Simulation summary

Formula; Symmetry; Theory; Result
orthorhombic Ca3CuGe2; Pnma; DFT (r2SCAN); "Cu 3d orbital occupancy per atom 9.8; EF-referenced center of mass of the occupied Cu 3d partial DOS -2.99 eV; Ge 4s orbital occupancy per atom 1.7; EF-referenced center of mass of the occupied Ge 4s partial DOS -7.86 eV; Ge 4p orbital occupancy per atom 4.1; EF-referenced center of mass of the occupied Ge 4p partial DOS -1.43 eV"
tetragonal Rb3HgCl5; I4/mcm; hybrid DFT (HSE06); "calculated Eg^dir 3.97 eV; calculated Eg^SOC 3.91 eV; calculated minimum vertical band gap in the presence of SOC 3.95 eV"
triclinic Sb2(HPO3)3; P-1; DFT (r2SCAN); "effective hole mass at 13 degrees from the direction perpendicular to the a–c plane 1.5 mₑ; hole eff. mass (12° from bc-plane normal) 2.2 mₑ; hole eff. mass (11° from c) 5.8 mₑ"
monoclinic C9H14O2; P21; r2SCAN+rVV10; "C11 20.5 GPa; C12 5.1 GPa; C13 6.2 GPa; C22 19.5 GPa; C23 9.7 GPa; C33 20.2 GPa"
triclinic C12H14N2NiO8; P-1; r2SCAN+rVV10; Ni atomic magnetic moment μ(Ni) 1.67 Bohr magnetons
Ti2FeIn; P4/mmm; DFT (r2SCAN); "reflectance (λ = 450 nm) 48 %; reflectance (λ = 550 nm) 51 %; reflectance (λ = 633 nm) 52 %; reflectance (λ = 650 nm) 53 %"
monoclinic Ca2ScNpN4; P2/m; hybrid DFT (HSE06); calculated Eg^dir 1.70 eV
spinel MnSc2Se4; -; DFT (r2SCAN); "electron DOS effective mass 0.62 mₑ; NC (300 K) 1.2e+19 cm⁻³; energy offset of the next same-spin conduction band 0.15 eV; effective mass of holes 0.85 mₑ; density-of-states mass md* for holes 1.3 mₑ; hole effective density of states (Nv) at 300 K 3.6e+19 cm⁻³"
tetragonal Sc5Al3C4; P4/mbm; DFT (r2SCAN); ΔEf -0.65 eV per atom
monoclinic TlNiNpSe3; P21/m; r2SCAN+rVV10; total DOS at the Fermi energy calculated with SOC 0.34 per eV per atom
rhombohedral SrCa3Rh8; R3m; hybrid DFT (HSE06); calculated band gap Eg 0.00 eV
orthorhombic SrAgAu; Pnma; DFT (r2SCAN); "avg. Bader charge (Sr) 1.41 e; avg. Bader charge (Ag) -0.39 e; avg. Bader charge (Au) -1.02 e"